Simulation summary

tetragonal TiNbO4 [I-4m2] by DFT-PBEsol (remark: doubtful) -> N(E) within ~0.4 eV of EF 0.520 states/eV per atom, spin polarization around the Fermi energy 50.59 %